First-principles data

crystal, space group, method, remark, E_f [eV/atom]
In4N2PAs, "P3m1, no. 156", HSE06, doubtful: it includes the strain energy of another functional's geometry, 0.08